Simulation summary

Task: estimate the PBE result for ZrNb3C4 in R-3m (+3% biaxial strain in the (0001) plane).
Answer: volume 12.1 Å³/atom

Q: What does mBJ give for Sb$_2$SiO$_5$ in Cmc2$_1$?
A: The calculated band gap is 3.53 eV.